Compound, Symmetry, Case, Theory, Remark, Result
amorphous In-Ga oxide (In:Ga = 1:1), -, "O atom (bonded to 2 In and 1 Ga; 3.53 Å from the defect) at interstitial H (charge -1; as a hydroxyl; nearest metals Ga at 2.4 Å, In at 2.5 Å, In at 2.6 Å, Ga at 2.6 Å and Ga at 2.8 Å)", LAK on r²SCAN geometries, "such values missed their lab check; a learned potential made the glass; it may ionize in a larger cell; metals trap two of the electrons, and in HSE06 such forms are almost never as stable as charge +1; includes a lasting rearrangement of the glass", ¹⁷O QCC (C_Q) 5.23 MHz
amorphous SiOCN containing 11 atomic percent hydrogen (modeled as Si40O40N18C10H14), -, "reaction Si-O + HBr → Si-Br + H-O of one molecule with one Si-O bond, one scissile bond of 1.63 Å selected for a low-lying transition state, with 4 O around the target Si and 2 Si around the leaving O, whose other bond is at 156° to it", rev-vdW-DF2 on r²SCAN+rVV10 geometries, not checked against measurements; the glass is a bond-switching model, insertion energy of the intact molecule from the gas phase to a site beside the bond in the empty glass -0.60 eV
rock-salt TiN, Fm-3m, "Mn on Ti's site next to a vacancy of Ti, in the lowest form on its migration path", RPBE, not checked against measurements, local magnetic moment on the solute atom 3.3 μB; ΔM_tot (defective minus pristine cell) 3.6 μB
BeCu, Pm-3m, "cleavage along the (100) plane, cleaved between atomic layers 1.34 Å apart, one surface Cu-terminated and the other Be-terminated", RPBE on rescaled r²SCAN geometries, not checked against measurements, "relaxed work of separation W_sep in the 1×1 surface cell (both surfaces combined) 3.44 J/m2; unrelaxed cleavage energy (total for both faces) 3.62 J/m2; critical stress σc for rigid cleavage, estimated at the r²SCAN peak-stress opening 22.0 GPa"
single N adatom on the Nb(110) surface, -, -, r²SCAN+rVV10, -, nearest-neighbor Nb distance at the lowest-energy site 2.02 angstrom; height above the topmost atom of the clean surface at the most stable adsorption site 0.22 angstrom; Bader charge at the lowest-energy site -1.65 e; absolute Hirshfeld spin moment of the adatom at its most stable site 0.00 μB
"hydroxylated monoclinic ZrO2(-111), with 4.5 bridging OH per nm²", -, "C atom (in C4H11N2Zr; bonded to 3 H and N; one of 3 alike) of the adsorbed product of the step O-Zr(NMe2)3* → O-Zr(NMe2)(NMeCH2)* + HNMe2 (earlier: Zr(NMe2)4 binds at O-H and loses NMe2 as HNMe2), coverage 0.75 per nm²", HSE06 ΔSCF on r²SCAN+rVV10 geometries, not checked against measurements; the product may have lower forms, "C 1s core-level binding-energy shift relative to C bonded to 3 H and N in gaseous Zr(NMe2)4, averaged over 8 such atoms -0.78 eV"
S in place of Si at the coincidence heterointerface of tetragonal MoSi2(110) and pure Ti(0001), -, "most open Si lattice site, one substitutional solute per 0.71 nm² of interface, 4:9 surface-cell coincidence, 0.1° rotation between lattices, Ti strain 2.8% / 2.5%", DFT (r2SCAN), "not checked against measurements; an idealized interface, with no sites tried inside the Ti; a lower structure may exist; a lower, rearranged form isn't counted", segregation energy relative to a substitutional site in bulk MoSi2 (negative = favorable segregation) -1.16 eV
amorphous oxide with a metal composition of In:Ga:Zn = 2:1:1, -, "Zn atom (bonded to 5 O and 1 H; to 5 O without the defect; 2.12 Å from the defect) at an O vacancy with one H 2.1 Å away (charge -1; as H on metal; the missing O was bonded to 2 Ga and 1 Zn; the metals nearest to the vacant site are Ga at 1.6 Å, Zn at 1.9 Å, Ga at 1.9 Å, Ga at 2.7 Å and Zn at 3.4 Å)", LAK on r²SCAN geometries, "such values missed their lab check; a learned potential made the glass; it may ionize in a larger cell; metals trap two of the electrons, and in HSE06 such forms are almost never as stable as charge +1", ⁶⁷Zn quadrupolar coupling constant C_Q 14.9 MHz